amorphous form of InGaZnO4, In atom (bonded to 5 O; 2.90 Å from the defect) at an O vacancy (charge 0; the missing O was bonded to 1 In, 1 Ga and 1 Zn; nearest metals In at 1.8 Å, Zn at 1.9 Å, Ga at 2.3 Å, In at 2.9 Å and In at 3.5 Å); r2SCAN (remark: not checked against measurements; a learned potential made the glass; with the core hole its sign may differ); initial-state In 1s core-level shift (CLS) from the mean In binding energy in the defect-free film: 0.33 eV; initial-state In 1s core-level binding energy shift relative to the same atom in the defect-free structure: -0.07 eV